First-principles data

## Na3AlP2 (C2/c), Si atom occupying a P lattice site, 1 in 8
PBEsol0 results
calculated energy separation between the highest filled and lowest empty states: 1.404 eV
total magnetic moment per cell: 1 μ_B
largest on-site spin moment: 0.196 μ_B

## InGaPSb (P3m1), neutral Sb-site vacancy (site 1 of 3), 36-atom cell
GGA-PBE results
calculated energy separation between the highest filled and lowest empty states: 0.000 eV

## AlB5As6 (Pm), neutral As-site vacancy (site 4 of 6), 24-atom cell
r²SCAN results
remark: doubtful: the moment doesn't fit the electron count, so bands are partly filled on this k-mesh
calculated energy separation between the highest filled and lowest empty states: 0.000 eV

## lead zirconate titanate 50/50 (Pmm2), neutral Pb-site vacancy, 30-atom cell
HSEsol results
calculated energy separation between the highest filled and lowest empty states: 2.095 eV

## mercuric telluride (F-43m), Sb atom occupying a Te lattice site, 25% Sb
PBE+D3(BJ) results
calculated energy separation between the highest filled and lowest empty states: 0.000 eV

## GaAlN2 (P3m1), Si atom occupying an Al lattice site (site 3 of 3), 16.7% Si
DFT-LDA results
calculated energy separation between the highest filled and lowest empty states: 0.000 eV

## Ge3Sc6Sb6As2Te19 (P31m), middle pair
DFT-LDA results
calculated energy separation between the highest filled and lowest empty states: 0.000 eV

## Al6PAs2Sb3 (P3m1), neutral Sb-on-Al antisite (site 4 of 6), 48-atom cell
r²SCAN results
calculated energy separation between the highest filled and lowest empty states: 0.000 eV